r2SCAN predicts that lanthanum yttrium oxide (P21/m) has a total energy with respect to the Pnma structure of 80.75 meV/atom. LDA predicts that anatase-type tin dioxide (remark: doubtful: it includes the strain energy of another functional's geometry) has a total energy with respect to the Pnma structure of -50.73 meV/atom. RPA@r²SCAN gives Ni2In-type CaH2 (P63/mmc) (started as Cmcm) a total energy with respect to the Pnma structure of 73.69 meV/atom. r²SCAN+D3(BJ) predicts that yttrium scandate (Imma) has a total energy with respect to the Pnma structure of 69.90 meV/atom.